Computed values

We ran transition-state theory on rev-vdW-DF2//r2SCAN+rVV10 on the etch step (*O)Si(OH)3 + H2O(g) → *OH + Si(OH)4(g) (H2O breaking the last Si-O back bond; once the site has reacted with 2 H2O) on (101) α-cristobalite SiO₂ bearing 4.9 NH₂ groups per nm² (periodic slab with a lateral area of 1.63 nm²) (remark: r2SCAN+rVV10 missed its lab check on barriers; a lower path may exist; the surface is metastable, as it has a lower form) and found that its log10 of the rate of crossing the barrier in s⁻¹ (from the gas at 1 Torr, per free site, 25 °C) is -16.2, its log10 of the rate of crossing the barrier in s⁻¹ (from the gas at 1 Torr, per free site, 250 °C) is -8.9, its log10 of the rate of crossing the barrier in s⁻¹ (from the gas at 1 Torr, per free site, 600 °C) is -4.9, its log10 of the rate constant of crossing the barrier in s⁻¹ (from the adsorbed state, 25 °C) is -14.3, its log10 of the rate constant of crossing the barrier in s⁻¹ (from the adsorbed state, 250 °C) is -2.9 and its log10 of the rate constant of crossing the barrier in s⁻¹ (from the adsorbed state, 600 °C) is 3.2.
When the reaction MeOH → OMe* + H* (dissociative adsorption) on bare Ge(100) with asymmetric dimers in a p(2×2) arrangement (1.28 nm² slab cell) is calculated with transition-state theory on HSE06-D3(BJ)//r2SCAN+rVV10 (remark: r2SCAN+rVV10 missed its lab check on barriers), the log10 of the rate of crossing the barrier in s⁻¹ (from the gas at 1 Torr, per free site, 100 °C) is -0.8, the log10 of the rate of crossing the barrier in s⁻¹ (from the gas at 1 Torr, per free site, 200 °C) is -0.5, the log10 of the rate of crossing the barrier in s⁻¹ (from the gas at 1 Torr, per free site, 300 °C) is -0.2, the log10 of the rate of crossing the barrier in s⁻¹ (from the gas at 1 Torr, per free site, 400 °C) is 0.0, the log10 of the rate constant of crossing the barrier in s⁻¹ (from the adsorbed state, 100 °C) is 0.9 and the log10 of the rate constant of crossing the barrier in s⁻¹ (from the adsorbed state, 200 °C) is 3.3.